Simulation summary

pristine (111) facet of Ir, ordered monolayer of the carboxylic acid C13H26O2 (R-COOH → RCOO* + ½ H2, R = dodecyl), packing density 4.49 molecules/nm², 2 per supercell
functional: r²SCAN+rVV10 on rev-vdW-DF2 geometries
remark: not checked against measurements; a thicker slab probably binds a little more strongly
reaction energy per molecule (from the uncoated surface and the gas, negative if favourable): -1.96 eV